DFT results

freestanding anatase (I41/amd) TiO₂ (101) slab with 6 cation layers, 2×1 cell, bare, doped with 2 Sc for Ti and 1 O vacancy per 39 Å² cell, dopants in the second cation layer; LDA on r2SCAN+rVV10 geometries (remark: the same calculation in r2SCAN+rVV10 missed its lab check); Sc segregation energy relative to the central layer of the film, negative for favorable segregation -0.007 eV per Sc